Simulation summary

## free-standing MoSi<sub>2</sub>N<sub>4</sub> monolayer with Mg at the Si site
HSE06 results
stable defect charge q (E<sub>F</sub> = midgap): -1 e
most positive stable charge state: 0.00 e
minimum stable defect charge q<sub>min</sub>: -2 e

## BN (space group F-43m), interstitial H, charge 0, spin 1/2, about C3v symmetry, nucleus: B with 4 N at 1.52 to 1.57 Å, 3.04 Å from the atom with the most spin, mean of 3 alike
PBEsol on HSE06 geometries results
isotropic hyperfine parameter a for ¹¹B: -2.38 MHz
A<sub>dip</sub>(¹¹B) (A∥ = A<sub>iso</sub> + 2A_dip): 0.98 MHz
boron-11 quadrupole coupling constant (QCC): 0.22 MHz
integrated spin magnetization in the atom's Voronoi volume: 0.003 electrons

## Ni5Al3 (space group Cmmm), Al on Ni's site, site of multiplicity 4 and symmetry ..2/m, with the a axis shorter than b
PBEsol + dilute-defect thermodynamics results
remark: not checked against measurements
Arrhenius formation energy at 300 °C at exact stoichiometry: 1.30 eV
apparent defect formation energy at 300 °C, 0.2 at.% excess Al: 0.86 eV
apparent defect formation energy at 300 °C, 0.2 at.% excess Ni: 1.74 eV

## one tin atom on an unsupported 1T-PtSe<sub>2</sub> monolayer with two selenium vacancies, one on each side, at the closest possible distance
r2SCAN+rVV10 results
remark: not checked against measurements; leaving the opening costs more
permeation barrier across the sheet, referenced to the landing site: 1.35 eV

## the gas-phase dissociative electron attachment e⁻ + AsH2(OMe) → AsH2⁻ + OCH3
B2GP-PLYP-D3(BJ)//ωB97X-D3(BJ) results
remark: not checked against measurements
thermodynamic energy threshold E<sub>thr</sub> at 0 K: 1.70 eV

## methylated amorphous SiO2 (a model of SiOCH), with 2.8 Si-CH3 and 1.4 OH per nm², reaction O-H* + Ru(EtCp)(dmpd) → O-Ru(EtCp)* + Hdmpd (Ru(EtCp)(dmpd) = (2,4-dimethylpentadienyl)(ethylcyclopentadienyl)ruthenium) at a full inhibitor layer of butylphosphonic acid (bound by BuPO3H2 + OH* → PC4H10O3* + H2O; 0.7 per nm²), 1.45 nm² cell
r2SCAN+rVV10 results
remark: one patch of a glass that a learned potential made; the slab may have a lower form
length of the reacting H–C bond in the transition-state structure: 1.42 angstrom
length of the reacting Ru–O bond in the transition-state structure: 2.16 angstrom
length of the reacting O–H bond in the transition-state structure: 1.19 angstrom
reacting Ru-C distance at the transition state, shortest of 5: 2.15 angstrom
transition-state Ru···C separation, maximum of 5 reacting pairs: 3.48 angstrom

## dissociative electron ionisation of an isolated WOBr4 molecule into WBr4⁺, atomic oxygen and 2 outgoing electrons
B2GP-PLYP-D3(BJ)//ωB97X-D3(BJ) results
remark: not checked against measurements
thermodynamic energy threshold E<sub>thr</sub> at 0 K: 13.81 eV

## dissociation of adsorbed CH<sub>3</sub>CH(CH<sub>3</sub>)OH into adsorbed CH<sub>3</sub>C(CH<sub>3</sub>)OH and H on F-precovered Ir(111) (11.6 F atoms per nm²), A = 1.03 nm²
harmonic transition-state theory on rev-vdW-DF2 results
remark: this method missed its lab check on clean surfaces' barriers; the barrier may be too low, as DFT didn't follow the whole path; may be too fast, as any rise to the separated fragments isn't counted
log10 k<sub>f</sub>(200 °C) in s⁻¹: 8.3
log10 k<sub>f</sub>(300 °C) in s⁻¹: 9.2
log10 k<sub>f</sub>(400 °C) in s⁻¹: 9.8